DFT results

Q: What does DFT (PBEsol) give for FeCu4S4 in I-42m (+3% uniaxial strain along [001], other dimensions held) (remark: without LO-TO splitting)?
A: The highest phonon wavenumber at q = 0 (without LO–TO splitting) is 354 1/cm.

Q: What does PET-OMat-S (machine-learned potential) give for TaRu5Al4 in P4/mmm?
A: The wavenumber of the lowest-lying optical phonon at the Brillouin zone centre (negative if imaginary) is 65.52 1/cm.

Q: What does hybrid DFT (HSE06) give for tetragonal Ga3BN2P2 in P-4m2, #115?
A: The theoretical minimum direct band gap is 1.091 eV.

Q: What does PBEsol+D3(BJ) give for cubic ordered Mg0.75Hg0.25Se in P-43m, #215 (+2.4% biaxial strain in the (111) plane, other dimensions held)?
A: The E_strained − E_unstrained is 10.75 meV atom⁻¹ and the ⟨σ∥⟩ (tension positive) is 2.555 GPa.

Q: What does DFT (PBEsol) give for cubic HfAuAl in F-43m, #216 (+0.5% biaxial strain in the (001) plane)?
A: The V/N is 20.2 A^3/atom.

Q: What does PET-MAD-S 1.6 (machine-learned potential) give for CaAuAl in P-62m?
A: The wavenumber of the lowest-lying optical phonon at the Brillouin zone centre (negative if imaginary) is 55.38 1/cm.

Task: estimate the SCAN+rVV10 result for trigonal In5AlAs2Sb4 in P3m1, #156 (+2% biaxial strain in the (0001) plane, other dimensions held).
Answer: E_strained − E_unstrained 8.436 meV atom⁻¹ and ⟨σ∥⟩ (tension positive) 2.270 GPa

Q: What does DFT (PBEsol) give for trigonal Nb3S5Se in P3m1, #156?
A: The theoretical electronic band gap is 0.00 eV.

Q: What does hybrid DFT (HSE06) give for tetragonal SrC2 in P4_2/mnm, #136?
A: The theoretical electronic band gap is 3.14 eV.

Task: estimate the DFT (PBEsol) result for monoclinic In3Ga2P2Sb3 in C2, #5 (-1.6% biaxial strain in the (010) plane).
Answer: wavenumber of the lowest-lying optical phonon at the Brillouin zone centre (negative if imaginary) 56.05 1/cm

Task: estimate the mBJ result for Na8SeS3 in Pm-3m (remark: doubtful).
Answer: reciprocal of the direction-averaged inverse hole effective mass 1.764 m₀

Q: What does WC give for W2GaC in P63/mmc (at 6 GPa)?
A: The D(E) averaged from about 0.2 eV below to about 0.2 eV above EF is 0.521 states/eV per atom.

Q: What does PET-OMat-S (machine-learned potential) give for AgInGeTe4 in I-4?
A: The heat of formation is -0.18 eV per atom.

Task: estimate the non-SCC DFTB (tight binding) result for wurtzite BN (+2.25% shear strain between [11-20] and [1-100]).
Answer: E_strained − E_unstrained 3.117 meV atom⁻¹ and shear stress 6.964 GPa

Task: estimate the DFT (r2SCAN) result for rhombohedral Cu3S2 in R32, #155.
Answer: V/N 15.1 A^3/atom

Q: What does DFT (PBEsol) give for Al2BP2As in I-4m2 (+2% uniaxial strain along [100])?
A: The V/N is 18.2 A^3/atom.

Task: estimate the DFT-LDA result for orthorhombic Ba2MgCd3Ge4 in C222, #21.
Answer: V/N 23.3 A^3/atom

Q: What does HSE12s give for Ga3In2P4Sb in Imm2 (on the lattice of Ga3In2As4Sb)?
A: The theoretical electronic band gap is 0.34 eV.

Q: What does DFT (r2SCAN) give for Sc2Co2MnCuGe4 in C222?
A: The D_calc is 6.602 g cm⁻³, the average nearest-neighbour interatomic distance is 2.499 angstrom, the lattice parameter a is 5.450 angstrom, the b lattice parameter is 10.44 angstrom, the unit cell dimension c is 5.451 angstrom and the avg. NN distance at the Cu site (4 neighbors) is 2.376 angstrom.

Task: estimate the DFT (PBEsol) result for tetragonal Au2HgGeTe4 in I-42m, #121 (remark: without LO-TO splitting).
Answer: highest phonon wavenumber at q = 0 (without LO–TO splitting) 202 1/cm

Q: What does hybrid DFT (HSE06) give for CaCuAl in P-6m2 (remark: doubtful: it includes the strain energy of another functional's geometry)?
A: The heat of formation is -0.17 eV per atom.

Task: estimate the DFT (PBEsol) result for hexagonal CaRu3B2 in P6/mmm, #191.
Answer: D(E) averaged from about 0.2 eV below to about 0.2 eV above EF 1.004 states/eV per atom, arithmetic mean of the Voigt and Reuss shear moduli 77.45 GPa, isotropic Young's modulus in the Voigt–Reuss–Hill (VRH) scheme 207.7 GPa, C11 283.9 GPa, C12 200.0 GPa and C13 156.8 GPa

Task: estimate the SevenNet-0 (machine-learned potential) result for trigonal BaIrRhO6 in P312, #149 (+0.5% uniaxial strain along [0001]).
Answer: E_strained − E_unstrained 0.071 meV atom⁻¹ and axial stress under uniaxial loading (tensile positive) 0.308 GPa

Task: estimate the DFT (r2SCAN) result for BiSbSe3 in P21/m.
Answer: V/N 30.8 A^3/atom